Simulation summary

1. Ge$_{2}$Se$_{3}$(0001) surface [R$\bar{3}$m], Se-terminated, with Ge beneath: r2SCAN+rVV10 outer atoms move out from slab middle (Se) 0.01 Å
2. Zn3BeO4 [Pmn21], Be vacancy: r2SCAN with HSE06 band edges unpaired electrons (charge +3) 1, unpaired electrons (charge +2) 2, unpaired electrons (charge +1) 1, unpaired electrons (charge 0) 0.00, unpaired electrons (charge -1) 1, unpaired electrons (charge -2) 0.00
3. ilmenite CdSnO3 [R-3], (10-14) surface, ending in O over 2 O, from the bulk band edges: HSE06 electron affinity 5.40 eV
4. 2H-WSe2 [P63/mmc], B on Se's site: HSE06 emission width at 300 K (electron capture at charge 0) 0.18 eV
5. Hg$_{0.133}$Pb$_{0.867}$Te [Fm$\bar{3}$m], configurationally random alloy: r2SCAN+rVV10 mixing energy 15.2 meV/atom, interaction parameter 0.264 eV per shared site, density 8.22 g/cm³, volume above Vegard's law 1.5 %
6. Ba$_{2}$AlNbO$_{6}$ [Fm$\bar{3}$m], K$_{\mathrm{Ba}}$: r2SCAN with HSE06 band edges zero phonon line (electron capture at charge 0) 4.02 eV, relaxation energy (electron capture at charge 0) 0.90 eV, mean phonon energy (electron capture at charge 0) 57 meV, lower bound on the Huang Rhys factor (electron capture at charge 0) 15.6, classical barrier to nonradiative capture (electron capture at charge 0) 2.70 eV, emission peak if radiative (electron capture at charge 0) 3.12 eV
7. LuNbO$_{4}$ [P2/c], v$_{\mathrm{O}}$, Wyckoff position 4g (0.26, 0.44, 0.98): r2SCAN with HSE06 band edges (remark: further charges may be stable) transition level above valence band (+2/+1) 3.56 eV, transition level below conduction band (+2/+1) 1.41 eV, transition level above valence band (+1/0) 3.65 eV, transition level below conduction band (+1/0) 1.32 eV
8. Mn2RuSn [I-4m2], (101) surface, ending in half a plane of Mn over Mn and Ru and, on the other side, ending in half a plane of Mn over Sn: r²SCAN mean surface energy 1.58 J/m², mean tensile surface stress averaged over directions 1.9 N/m
9. tetragonal YOF [P4/nmm], V on Y's site: HSE06 transition level above valence band (-1/-2) 5.81 eV, transition level below conduction band (-1/-2) 0.83 eV, transition level above valence band (-2/-3) 6.44 eV, transition level below conduction band (-2/-3) 0.20 eV
10. TlDyTe$_{2}$(0001) surface [R$\bar{3}$m], terminated by a half layer of Tl, with Te beneath, from the bulk band edges: HSE06 (remark: 4f levels left out) ionization energy 3.32 eV
11. alpha-quartz SiO2 [P3221], N on O's site next to interstitial Cu: r²SCAN (remark: the host may rearrange around N_O–Cu_i(-2)) metastable transition level above valence band (-1/-2) 5.35 eV
12. Y$_{3}$Ga$_{5}$(110) surface [Pnma], Ga-terminated, with a half layer of Ga, Ga and YGa beneath: r²SCAN work function 4.15 eV
13. wakefieldite (YVO$_{4}$), H$_{\mathrm{i}}$: HSE06 zero phonon line (hole capture at charge 0) 3.16 eV, relaxation energy (hole capture at charge 0) 1.20 eV, mean phonon energy (hole capture at charge 0) 83 meV, lower bound on the Huang Rhys factor (hole capture at charge 0) 14.4, classical barrier to nonradiative capture (hole capture at charge 0) 0.80 eV, emission peak if radiative (hole capture at charge 0) 1.96 eV
14. LaYSe$_{3}$(100) surface [Pnma], Se-terminated, with Se and La beneath, from the bulk band edges: HSE06 ionization energy 6.31 eV
15. wurtzite AlN [P6$_{3}$mc], (Ti$_{\mathrm{Al}}$–H$_{\mathrm{i}}$) defect complex: HSE06 binding energy (positive if they attract) (Fermi level at the valence band's top) -0.59 eV, binding energy (positive if they attract) (Fermi level at mid-gap) 0.46 eV, binding energy (positive if they attract) (Fermi level at the conduction band's bottom) 0.09 eV, binding energy (positive if they attract) (between neutral defects) 2.50 eV
16. Li4GeO4 [Cmcm], O vacancy, site 8f at 0 0.2 0.51, in the growth that favours it most: r2SCAN with HSE06 band edges (remark: further charges may be stable) formation energy with Fermi level in mid gap 1.05 eV
17. Mg$_{2}$BrCl$_{3}$ [R$\bar{3}$m], Li$_{\mathrm{Mg}}$, 3a (0, 0, 0): r2SCAN+rVV10 with HSE06 band edges (remark: further charges may be stable) zero phonon line (electron capture at charge 0) 5.00 eV, relaxation energy (electron capture at charge 0) 1.58 eV, mean phonon energy (electron capture at charge 0) 32 meV, lower bound on the Huang Rhys factor (electron capture at charge 0) 49.8, classical barrier to nonradiative capture (electron capture at charge 0) 1.85 eV, emission peak if radiative (electron capture at charge 0) 3.42 eV
18. A15 Cr$_{3}$Ir(100) surface, Cr$_{2}$Ir-terminated, with Cr beneath: r²SCAN work function 4.57 eV
19. Ta$_{3}$Pd$_{2}$(101) surface [I4/mmm], terminated by a half layer of Ta, with Pd, Ta and Ta beneath: r²SCAN work function 4.01 eV
20. CuNbO$_{3}$ [P2$_{1}$/c], Cu$_{\mathrm{Nb}}$: HSE06 transition level above valence band (-2/-3) 1.06 eV, transition level below conduction band (-2/-3) 0.76 eV
21. stannite Cu$_{2}$ZnSiTe$_{4}$ [I$\bar{4}$2m], F$_{\mathrm{Te}}$, growth conditions most conducive to defect formation: r2SCAN+rVV10 with HSE06 band edges formation energy with Fermi level in mid gap 2.22 eV
22. HfZrO$_{4}$ [Pc], (Sc$_{\mathrm{Hf}}$–Ta$_{\mathrm{Hf}}$) defect complex, alloy with ordered site occupancy: HSE06 (remark: some electrons of Sc_Hf–Ta_Hf(-5) may be the host's own) net spin moment (charge -5) 1 μB
23. cubic perovskite KMnF3 [Pm-3m], (110) surface, ending in half a plane of F over KMnF: r2SCAN+U calculated gap at face 3.76 eV
24. Si-I, (Al$_{\mathrm{Si}}$–Cu$_{\mathrm{i}}$) defect complex: HSE06 net spin moment (charge 0) 0 μB
25. SrMg$_{3}$SiN$_{4}$ [I4$_{1}$/a], Li$_{\mathrm{Sr}}$: r2SCAN with HSE06 band edges (remark: further charges may be stable) unpaired electrons (charge 0) 1, unpaired electrons (charge -1) 0.00
26. Ba$_{2}$CaIn$_{2}$P$_{4}$(001) surface [C2/m], Ba-terminated, with P beneath, from the bulk band edges: HSE06 (remark: The ionisation energy lies outside the usual range, so it may be wrong) ionization energy 1.90 eV
27. Ba3Al3As5 [R-3c], Al vacancy, site 18e at 0.27 0 0.25: r2SCAN+rVV10 with HSE06 band edges (remark: further charges may be stable) transition level above valence band (+2/+1) 0.06 eV, transition level below conduction band (+2/+1) 1.89 eV, transition level above valence band (+1/-1) 0.12 eV, transition level below conduction band (+1/-1) 1.83 eV, transition level above valence band (-1/-3) 1.15 eV, transition level below conduction band (-1/-3) 0.80 eV
28. CaH$_{2}$P$_{2}$O$_{7}$(010) surface [C2/c], terminated by 2 H, with 2 O and 2 O beneath: r²SCAN surface energy 0.59 J/m2
29. MgNbRu$_{2}$(101) surface [P4/mmm], Mg-terminated, with Ru beneath: r²SCAN work function 3.84 eV
30. θ-Al$_{2}$O$_{3}$, migration of the nitrogen interstitial, charge state -1: RPA+ on r2SCAN's orbitals (remark: this method missed its lab check) migration barrier (along [0 1 0]) 0.93 eV
31. SrF2, Frenkel pair of F, fluorite-type: r²SCAN formation energy (far apart and fully charged) 2.26 eV
32. Mg$_{3}$TiNi$_{2}$ [Fd$\bar{3}$m], interchange of one Mg atom and one Ti atom, charge: 0: r²SCAN energy to exchange two nearby atoms 1.47 eV